transition-state theory on optB88-vdW//r2SCAN+rVV10 predicts that the reaction aniline → C6H7N(H)* (in which the surface's O-H bond parts, with what it took from the surface in brackets) on OH-terminated a-MoO3 (4.1 OH/nm²) as a model for molybdenum native oxide (cell footprint 1.46 nm², gas pressure set to 10 Pa) (remark: r2SCAN+rVV10 missed its lab check on sticking probabilities; an electron probably moves on adsorption; no saddle was found; one patch of a glass that a learned potential made; the adsorbed molecule is an ion) has a log10 of the site-normalised forward rate (s⁻¹) at 250 °C, reverse step neglected of 4.4.

r2SCAN gives D513 Cu2Al3(11-20) with one adsorbed N atom per cell (A = 142 Å² per surface cell) (remark: not checked against measurements; a wider cell would probably scatter more) a share of surface-reflected electrons that conserve k∥ of 0.72 and an interband reflection probability of electrons of 0.12.

r2SCAN gives an O atom (bonded to 4 In; 3.08 Å from the defect) at an O vacancy (charge 0; the missing O was bonded to 1 In and 2 Ga; nearest metals Ga at 1.6 Å, In at 1.7 Å, Ga at 2.4 Å, Zn at 2.6 Å and In at 3.4 Å) in amorphous multicomponent oxide with In, Ga and Zn cations in a mole ratio of 3:1:1 (remark: not checked against measurements; a learned potential made the glass; with the core hole its sign may differ) an initial-state O 1s core-level binding energy shift relative to the O average in the defect-free film of -0.21 eV and an O 1s binding energy shift in the initial-state approximation, relative to the same atom without the defect of 0.05 eV.

rev-vdW-DF2//r2SCAN+rVV10 predicts that 2,2,6,6-tetramethyl-3,5-heptanedione (enol) adsorbed on Si0.5Ge0.5(100)-(2×1), with one H on each dimer atom (coverage 0.41 per nm², reacted: C11H21O2 (with H from the surface, on Si)) (remark: not checked against measurements; one random arrangement of the alloy; other products may be lower) has an E_ads for reactive adsorption from the gas phase (negative if exothermic) of -1.23 eV.

HSE06-D3(BJ)//r2SCAN+rVV10 with a ωB97M-V cluster correction gives the etch step (*O)3SiF + COF2(g) → (*O)2SiF2 + *OCOF (COF2 breaking the Si-O back bond) on hydroxylated (101) face of α-cristobalite (SiO2) bearing 4.9 Q³ silanols per nm² (A_cell = 1.63 nm²) (remark: r2SCAN+rVV10 missed its lab check on barriers) an activation energy from the adsorbed state of 2.05 eV, a barrier height relative to the separated reactants of 1.63 eV and an activation energy of the reverse reaction of 1.55 eV.

RPBE gives Si at the Σ17 (530)[001] symmetric tilt boundary in bcc Mo (solute coverage of one atom per 0.87 nm²) (remark: only its sign in r2SCAN was checked against measurements) a solute-induced change in the work of separation per solute atom in the Rice-Wang model, lowest-energy site on either fracture surface (negative = embrittling) of -1.04 eV.

HSE06-D3(BJ)//r2SCAN+rVV10 gives the reaction GaCl(g) → GaCl* (adsorption of a growth species) on adsorbate-free InP(110) (A_cell = 1.47 nm²) (remark: its k-points omit Γ, so the gap may be too wide) a calculated gap of the thin slab with its surface states (before adsorption) of 2.37 eV, a highest occupied level of the slab (before adsorption, relative to vacuum) of -5.83 eV, a lowest unoccupied level of the slab (before adsorption, relative to vacuum) of -3.46 eV, a calculated gap of the thin slab with its surface states (with the molecule adsorbed) of 2.29 eV, a highest occupied level of the slab (with the molecule adsorbed, relative to vacuum) of -5.77 eV and a lowest unoccupied level of the slab (with the molecule adsorbed, relative to vacuum) of -3.48 eV.

r2SCAN predicts that an O atom (bonded to 3 In and 1 Ga; 2.47 Å from the defect) at interstitial H (charge -1; as H on metal; nearest metals In at 1.9 Å, Zn at 1.9 Å, In at 2.3 Å, Ga at 3.1 Å and In at 3.3 Å) in amorphous InGaZnO4 with a low mass density of 4.75 g cm⁻³ (remark: such values missed their lab check; a learned potential made the glass; usually not the lowest form at this charge; includes a lasting rearrangement of the glass) has an oxygen-17 quadrupolar coupling C_Q of -2.91 MHz and an asymmetry parameter η of the electric field gradient tensor of 0.84.

RPBE//rev-vdW-DF2 predicts that Sc3P (Pnma) (remark: not checked against measurements) has a formation energy (from solid Sc and black phosphorus) of -0.80 eV/atom.

scalar-relativistic Hartree-Fock gives an isolated pair of neutral H and Co atoms (lowest electronic state found, relative to the separate atoms) (remark: not checked against measurements) an interaction potential at an internuclear distance of 0.05 Å of 5402.2 eV, an interaction potential at an internuclear distance of 0.07 Å of 3416.3 eV, an interaction potential at an internuclear distance of 0.1 Å of 2021.8 eV, an interaction potential at an internuclear distance of 0.125 Å of 1426.8 eV, an interaction potential at an internuclear distance of 0.15 Å of 1058.0 eV and an interaction potential at an internuclear distance of 0.2 Å of 631.9 eV.

HSE06 on r2SCAN geometries predicts that a Ga atom (bonded to 4 O; 2.64 Å from the defect) at an O vacancy (charge +2; the missing O was bonded to 2 In and 1 Ga; nearest metals In at 2.4 Å, Ga at 2.6 Å, Ga at 2.8 Å, In at 3.0 Å and Ga at 3.2 Å) in amorphous multicomponent oxide with In, Ga and Zn cations in a mole ratio of 1:2:1 (remark: such values missed their lab check; a learned potential made the glass) has a ⁷¹Ga quadrupolar coupling constant C_Q of 21.3 MHz.

DD-RSH-CAM predicts that a Si substitutional on Li in ferroelectric lithium tantalate (R3c) has a (3+/2+) triple donor level above the valence band of 5.82 eV, a (3+/2+) triple donor level below the conduction band of 0.80 eV, a (2+/+) double donor level above the valence band of 6.34 eV and a (2+/+) double donor level below the conduction band of 0.28 eV.

rev-vdW-DF2//r2SCAN+rVV10 gives the etch reaction LaF3(s) + DME(g) → LaF3(DME)(g) (DME = 1,2-dimethoxyethane) of crystalline LaF3 (P-3c1) (remark: only r2SCAN+rVV10 has a lab check's verdict) an overall reaction energy, normalised to the number of atoms removed of 2.55 eV.

transition-state theory on HSE06-D3(BJ)//r2SCAN+rVV10 predicts that tetrakis(dimethylamido)hafnium adsorbed on a full inhibitor layer of acetylacetone (enol) (bound by Hacac + OH* → C5H7O2* + H2O; 3.1 per nm²) on amorphous Ta2O5 with 4.7 OH per nm² (1.27 nm² cell) (remark: not checked against measurements; one patch of a glass that a learned potential made; the slab has a lower form; with estimated vibrations) has an Arrhenius E_des for intact molecular desorption at 250 °C of 0.78 eV, a log10[k_des,mol (s⁻¹)] at 150 °C of 9.8, a log10[k_des,mol (s⁻¹)] at 250 °C of 11.6 and a log10[k_des,mol (s⁻¹)] at 350 °C of 12.8.

HISS predicts that Pt on Ga's site in CuAu-I ordered InGaAs2 (P-4m2) (net spin 0 μB at charge +1 and 1 μB at charge 0) (remark: the spin is unsure; such values missed their lab check) has a vertical optical emission energy, conduction band to defect, charge +1 before capture of 0.68 eV, a vertical photoionization energy for electron emission from charge state 0 of 0.88 eV, a vertical emission energy for radiative hole capture at charge state 0 of 0.07 eV and an E_opt (vertical), hole photoionization to the valence band from charge +1 of 0.27 eV.

r2SCAN-D4//ωB97X-D3(BJ) predicts that the gas-phase dissociative electron attachment e⁻ + Ga(NEtMe)2 → Ga(NEtMe) + NEtMe⁻ (remark: not checked against measurements) has a thermochemical threshold Eth(0 K) of 0.51 eV.

ωB97M-V/SMD//B3LYP-D4 gives the first transition state in the aqueous cleavage of the Si-O bond of Si(OH)2-O in the ring Si(OH)2O(Si(OH)2O)2 (a cluster model of strained SiO2) by HF with H3O⁺ (3 further explicit waters, etchant at 1 mol/L, its parts already together, associative path; at this point: Si-F forms and H transfer) a Si-O WBO (bond to leaving group) of 0.63, an IAO atomic charge at the Si centre of 1.93 e, an intrinsic atomic orbital (IAO) charge of the departing oxygen of -1.03 e and a Wiberg index for the partially formed Si-F bond of 0.22.

detailed balance with unit sticking on rev-vdW-DF2 gives adsorbed O2 on W(110) (remark: this method missed its lab check on binding energies; some starts fell apart, so it may be short-lived) a log10 of the desorption rate constant in s⁻¹ at 200 °C of -0.9, a log10 of the desorption rate constant in s⁻¹ at 300 °C of 2.0 and a log10 of the desorption rate constant in s⁻¹ at 400 °C of 4.0.

vdW-DF2 gives BF3/RuAl(110), clean surface (molecularly adsorbed at 1.00 per nm²) (remark: the same calculation in r2SCAN+rVV10 missed its lab check) an electronic adsorption energy ΔE_ads, exothermic negative of -0.22 eV.

LAK on r2SCAN geometries gives a hydroxyl's H at interstitial H (charge -1; with two electrons trapped on metals) in a-In-Ga-O (cation ratio In:Ga = 2:1) (remark: such values missed their lab check, which had only other elements; a learned potential made the glass; some sites may ionize in a larger cell; some sites aren't minima in HSE06; some sites include a lasting rearrangement of the glass; most sites are probably less stable than at charge +1) an average absolute value of C_Q(²H) across 8 sites of 0.213 MHz, a ²H C_Q magnitude (min. of 8 sites) of 0.151 MHz, a ²H nuclear quadrupole coupling constant C_Q (absolute value, maximum over 8 sites) of 0.297 MHz and a SD (1σ) of abs(C_Q) for ²H over 8 sites of 0.057 MHz.

rev-vdW-DF2 predicts that the reaction Ru(C6H6)(chd)* → Ru(cyclo[CH2CHCHCHCHCH])(C6H6)* + H* on Ru(10-15) (chd: 1,3-cyclohexadiene) (remark: DFT didn't follow the whole path) has a C-H separation at the saddle point for the dissociating bond of 1.10 angstrom, a rigid-slab imaginary frequency at the first-order saddle point, given as a positive number of 106 cm^-1, a net charge on the adsorbate at the saddle point (Bader partitioning) of -0.73 e and a ZPE correction to Ea,fwd of -0.07 eV.

LC-ωPBE-D3(BJ)/SMD//B3LYP-D4 gives the aqueous reaction H2O2 + GeH(GeH3)(SiH3)2 → H2O + GeH(SiH3)2(OGeH3) (undissociated molecules at 1 mol/L in pure water, no explicit solvent) (remark: checked against only a few measurements) a Gibbs free energy change for the reaction at 25 °C of -327.6 kJ mol⁻¹.

ωB97M-V without VV10//ωB97X-D3(BJ) predicts that gaseous TiF3 (name: titanium trifluoride) has a permanent electric dipole moment of 0.01 D.

ωB97M-V//ωB97X-D3(BJ) gives the gas-phase dissociation Ta(O)Me⁺ → TaO + CH3⁺ (remark: not checked against measurements) a dissociation energy D_0 of 4.97 eV.